crystal  case  theory  remark  result
gas-phase reaction HfCpCl3 → HfCl3 + Cp  -  optB88-vdW//PBE0-D3(BJ)  not checked against measurements  heat of reaction, ΔH, at 298 K 408.0 kJ mol⁻¹
vapor-phase conversion of Pt(CH3)2(CO) into PtH(CH3)2(NH2)(CO) via NH3 oxidative addition  -  PW6B95-D3(BJ)//ωB97X-D3(BJ)  the same calculation in ωB97M-V missed its lab check on transition metals' reaction enthalpies; a species has a lower, rearranged form  reaction enthalpy ΔHr (298 K) 58.7 kJ mol⁻¹
protonolysis reaction WCl6 + HN(CH3)2 → W(N(CH3)2)Cl5 + HCl in the gas phase  -  PBE0-D3(BJ)//ωB97X-D3(BJ)  the same calculation in ωB97M-V missed its lab check on transition metals' reaction enthalpies  reaction enthalpy ΔHr (298 K) -33.7 kJ mol⁻¹
gas-phase reaction SiH3Br → SiH2Br + H  -  r²SCAN-D4//PBE0-D3(BJ)  not checked against measurements  heat of reaction, ΔH, at 298 K 360.9 kJ mol⁻¹
the gas-phase reaction Al(CH2CHCH2)Cl2 → AlCl2 + CH2CHCH2  -  PBE0-D3(BJ)  not checked against measurements  heat of reaction, ΔH, at 298 K 264.8 kJ mol⁻¹; reaction entropy at 298 K and 1 bar 165 J/(mol K)
gas-phase formation of SiCl3OH and HCl from SiCl4 and H2O by protonolysis  -  CCSD(T)//ωB97X-D3(BJ)  -  reaction enthalpy ΔHr (298 K) -23.5 kJ mol⁻¹
gas-phase reaction Al(CH2CHCH2)Cl2 → AlHCl2 + CH2CCH2  -  rev-vdW-DF2//PBE0-D3(BJ)  not checked against measurements  heat of reaction, ΔH, at 298 K 151.9 kJ mol⁻¹
vapor-phase conversion of IrCl(CO)3 into IrH(NH2)Cl(CO)3 via NH3 oxidative addition  -  CCSD(T)//ωB97X-D3(BJ)  the same calculation in ωB97M-V missed its lab check on transition metals' reaction enthalpies  reaction enthalpy ΔHr (298 K) 57.0 kJ mol⁻¹
the gas-phase silylation BBr3 + SiH4 → BBr2SiH3 + HBr  -  ωB97M-V//ωB97X-D3(BJ)  not checked against measurements  reaction enthalpy ΔHr (298 K) 78.7 kJ mol⁻¹; Gibbs free energy change for the reaction at 100 °C and 1 bar 65.8 kJ mol⁻¹; Gibbs free energy change for the reaction at 200 °C and 1 bar 62.5 kJ mol⁻¹; Gibbs free energy change for the reaction at 300 °C and 1 bar 59.2 kJ mol⁻¹; Gibbs free energy change for the reaction at 400 °C and 1 bar 55.8 kJ mol⁻¹
gas-phase reaction P(NHtBu)3 → P(NH2)(NHtBu)2 + Me2C=CH2  -  ωB97M(2)//PBE0-D3(BJ)  not checked against measurements  ΔrH(298 K) 68.1 kJ mol⁻¹
gas-phase reaction Al(CH3CH(CH2)CH3)Br2 → AlBr2 + CH3CH(CH2)CH3  -  RPBE//PBE0-D3(BJ)  not checked against measurements  heat of reaction, ΔH, at 298 K 270.1 kJ mol⁻¹
gas-phase reaction Sn(iBu)Cl3 → SnHCl3 + Me2C=CH2  -  r²SCAN-D4//PBE0-D3(BJ)  not checked against measurements  ΔrH(298 K) 117.9 kJ mol⁻¹
gas-phase abstraction Ni(acac)2 + OH → Ni(CH3C(O)CHC(CH2)O)(acac) + H2O  acac: acetylacetonate  r²SCAN-D4//ωB97X-D3(BJ)  the same calculation in ωB97M-V missed its lab check on transition metals' reaction enthalpies; a ground state's spin is unsure  reaction enthalpy ΔHr (298 K) -108.9 kJ mol⁻¹
gas-phase reaction SiI3OCH(CH2N(CH3)2)(CH3) → CH3N(CH3)CH2CHCH2 + SiI3OH  -  PBE0-D3(BJ)  not checked against measurements  heat of reaction, ΔH, at 298 K 86.8 kJ mol⁻¹; reaction entropy at 298 K and 1 bar 212 J/(mol K)
gas-phase reaction Ir(Me-amd)(C2H4)2 + NH3 → Ir(NH2)(C2H4)2 + HMe-amd  Me-amd: N,N'-dimethylacetamidinato  PBE0-D3(BJ)  not checked against measurements  ΔrH(298 K) 135.9 kJ mol⁻¹; reaction entropy at 298 K and 1 bar 36 J/(mol K)
gas-phase reaction Rh(EtCp)(cod) → Rh(EtCp) + cod  cod: 1,5-cyclooctadiene  ωB97M(2)//PBE0-D3(BJ)  not checked against measurements  heat of reaction, ΔH, at 298 K 405.5 kJ mol⁻¹
gas-phase reaction SeH(OMe) → SeH2 + HCHO  -  ωB97M-V//PBE0-D3(BJ)  not checked against measurements  ΔrH(298 K) -18.3 kJ mol⁻¹; ΔrG (298 K, 1 bar) -60 kJ mol⁻¹; ΔrG (500 K, 1 bar) -88 kJ mol⁻¹; ΔrG (700 K, 1 bar) -115 kJ mol⁻¹
the gas-phase reaction Al(CH2CHCH2)(CH3)2 → Al(CH3) + CH3CH2CHCH2  -  r²SCAN-D4//PBE0-D3(BJ)  not checked against measurements  heat of reaction, ΔH, at 298 K 192.9 kJ mol⁻¹
gas-phase silylation Pt(MeCp)(CH3)3 + SiH4 → Pt(SiH3)(CH3)3 + MeCpH  MeCpH: 1-methylcyclopentadiene  r²SCAN-D4//ωB97X-D3(BJ)  not checked against measurements; a species has a lower, rearranged form  reaction enthalpy ΔHr (298 K) 73.4 kJ mol⁻¹
the gas-phase reaction NbF5 + H2 → NbHF4 + HF  -  CCSD(T)//PBE0-D3(BJ)  not checked against measurements  ΔrH(298 K) 146.1 kJ mol⁻¹
the gas-phase ligand exchange Al(CH3)2Cl + AlH(CH3)2 → AlH(CH3)Cl + Al(CH3)3  -  PW6B95-D3(BJ)//ωB97X-D3(BJ)  not checked against measurements  reaction enthalpy ΔHr (298 K) 4.7 kJ mol⁻¹
the gas-phase reaction TaCl5 + HF → TaFCl4 + HCl  -  PBE0-D3(BJ)  -  ΔrH(298 K) -24.5 kJ mol⁻¹; reaction entropy at 298 K and 1 bar 10 J/(mol K)
the gas-phase reaction Sc(MeCp)3 → Sc(cyclo[C(CH2)CHCHCHCH])(MeCp) + cyclo[C(CH3)CHCH2CHCH]  -  CCSD(T)//PBE0-D3(BJ)  not checked against measurements  heat of reaction, ΔH, at 298 K 199.2 kJ mol⁻¹
gas-phase reaction As(NMe2)3 + H2O → As(NMe2)2(OH) + HNMe2  -  PBE0-D3(BJ)  not checked against measurements  ΔrH(298 K) -15.2 kJ mol⁻¹; reaction entropy at 298 K and 1 bar 31 J/(mol K)